Simulation summary

Task: estimate the DFT-PBEsol result for the band of the torsion of SH bonded to Mo (one mode per cell) at the reacting site after the step O-MoCl4* + H2S → O-MoCl3(SH)* + HCl (earlier: MoCl5 binds at O-H and loses Cl as HCl) on α-cristobalite SiO<sub>2</sub>(101) surface with 4.9 single silanol groups per nm² (cell area 1.6 nm²) (remark: such values missed their lab check in r2SCAN+rVV10; the product may have lower forms).
Answer: harmonic wavenumber 433 cm-1

Q: What does DFT-PBEsol give for the band of the Ge-H stretch of GeH bonded to three Si (one mode per cell) at the reacting site after the step H2O(g) → OH* + H* (at the two atoms of one dimer (bare Si and bare Ge)) on Si(001)-(2×1):H surface (termination intact outside the sites involved) (cell area 2.4 nm²) (remark: the product may have lower forms)?
A: The harmonic wavenumber is 2018 cm-1.